Calculated properties

[WC] SrPbAlTaO6 [F-43m] (remark: doubtful: the cell and its end members may not have kept one structure): energy of mixing from Sr2AlTaO6 and Pb2AlTaO6 in the Fm-3m structure = -0.851 meV/atom